First-principles data

We ran HSE06 on Be1 Cd1 S2 Se1 Zn1 (space group P2$_{1}$) and found that its longitudinal speed of sound in a polycrystal is 5.064 km/s, its transverse speed of sound in a polycrystal is 2.705 km/s and its elastic Debye temperature is 329.8 K.
When Hf1 In5 Pt4 (space group C2/m) is calculated with r²SCAN, the longitudinal speed of sound in a polycrystal is 3.937 km/s, the transverse speed of sound in a polycrystal is 1.958 km/s and the elastic Debye temperature is 240.0 K.
We ran PBEsol on Ag1 Au1 Ga4 In2 La2 (space group C2) and found that its longitudinal speed of sound in a polycrystal is 3.883 km/s, its transverse speed of sound in a polycrystal is 2.028 km/s and its elastic Debye temperature is 242.6 K.
When Al4 Ir1 Mo2 Ru5 (space group I4/mmm) is calculated with PBEsol, the longitudinal speed of sound in a polycrystal is 6.452 km/s, the transverse speed of sound in a polycrystal is 3.553 km/s and the elastic Debye temperature is 493.9 K.